Q: What does r2SCAN on r2SCAN+rVV10 geometries give for an O atom (bonded to C and Si) of intact adsorbed Si(OEt)4 on bare Ru(0001) (coverage 0.99 per nm²)?
A: The atoms-in-molecules (AIM) charge on O in the ground state is -1.39 e.

Task: estimate the PBEsol ΔSCF on r2SCAN+rVV10 geometries result for an S atom (bonded to 2 Si of the surface) of adsorbed atomic S on Si(100)-(2×1) with one OH and one H coadsorbed on each dimer in a non-alternating arrangement along the row (coverage 0.85 per nm²) (remark: not checked against measurements; a bond of the surface opens).
Answer: EB(S 2p3/2) − EB(S 2p3/2 of S bonded to 2 H in gas-phase H2S) -3.92 eV